Simulation summary

According to rev-vdW-DF2//r2SCAN+rVV10, the reaction O-Zr(C5H5)(NMe2)2* + H2 → O-ZrH(C5H5)(NMe2)* + HNMe2 (co-reactant's ligand exchange; following O-H* + ZrCp(NMe2)3 → O-Zr(C5H5)(NMe2)2* + HNMe2; the grafted Zr is bonded to one O of the surface) on (101)-oriented alpha-cristobalite SiO2 with a silanol number of 4.9 OH/nm2 (all single silanols) (in-plane supercell area of 1.63 nm²) (remark: r2SCAN+rVV10 missed its lab check on barriers; other bonds change too) has a reverse barrier (from the adsorbed products) of 0.93 eV.